{"formula": "Y-Lu-Au-Zn compound Y2LuAuZn2", "sg": "P-3m1", "xc": "PET-OMat-S (machine-learned potential)", "formation energy from the elements [eV per atom]": -0.5}
{"formula": "cadmium aluminum selenide (CdAl2Se4)", "sg": "I-42m", "xc": "DFT-PBEsol", "formation energy from the elements [eV per atom]": -0.8}
{"formula": "calcium hafnium zirconium antimonide (Ca2HfZrSb4)", "sg": "P2/m", "xc": "AM05", "remark": "doubtful: it includes the strain energy of another functional's geometry", "formation energy from the elements [eV per atom]": -0.8}
{"formula": "CdCN2", "sg": "I-42d", "xc": "MS2", "remark": "doubtful: it includes the strain energy of another functional's geometry", "formation energy from the elements [eV per atom]": 0.2}
{"formula": "RbSbCl3F", "sg": "P1", "xc": "DFT-PBEsol", "formation energy from the elements [eV per atom]": -1.6}
{"formula": "Na3IF2", "sg": "P-3m1", "xc": "RPA@r²SCAN", "formation energy from the elements [eV per atom]": -2.3}
{"formula": "Ti2GeSi3", "sg": "P4/nmm", "xc": "DFT-PBEsol", "formation energy from the elements [eV per atom]": -0.4}
{"formula": "SnZn3SSe3", "sg": "P3m1", "xc": "WC", "remark": "doubtful: it includes the strain energy of another functional's geometry", "formation energy from the elements [eV per atom]": -0.5}